Computed values

r2SCAN+U predicts that V₃SrRb₂F₁₂ (C2/m) has an enthalpy of formation of -3.35 eV/atom.
r²SCAN predicts that Zn₅CuTi₂ (I4/mmm) has an EFG tensor eigenvalue Vzz for Ti of 1.48 ×10²¹ V/m², an EFG asymmetry parameter η at the Ti site of 0.00, a size of the Ti NMR quadrupolar coupling CQ of 8.85 MHz, a max. NQR freq. (Ti) of 1.90 MHz, an EFG tensor eigenvalue Vzz for Cu of -0.11 ×10²¹ V/m² and an EFG asymmetry parameter η at the Cu site of 0.00.